First-principles data

orthorhombic SiO2 (space group Pna21), +2.4% uniaxial strain along [001] by GGA-PBEsol → average electron effective mass 0.54 m0 [expt.: SiO2 (amorphous): electron mass = 0.5 m_e (film, tunnelling effective mass, thermally grown thin oxide, Fowler-Nordheim tunnelling)]
wurtzite AlSb (space group P63mc), +1% biaxial strain in the (11-20) plane by GGA-PBEsol (remark: doubtful) → average electron effective mass 0.15 m0 [expt.: unstrained AlSb (F-43m): electron mass = 0.3 m_e (mean value)]
SnSi4Ge5 (space group I-4) by GLLB-SC (remark: doubtful) → average electron effective mass 0.27 m0
orthorhombic SnO (space group Pmn21) by LAK → average electron effective mass 0.35 m0